First-principles data

Within PBEsol, diffusion of Si along the Σ3 (112) symmetric tilt grain boundary with a [1-10] tilt axis in bcc Mo (remark: the same calculation in r2SCAN missed its lab check) is found to have a migration energy of the Si–vacancy pair on Mo sites along [1-10] of 1.38 eV, a migration energy of the Si–vacancy pair on Mo sites along [11-1] of 1.30 eV, a Si interstitial/interstitialcy migration energy, [1-10] direction of 1.27 eV and a Si interstitial/interstitialcy migration energy, [11-1] direction of 1.34 eV.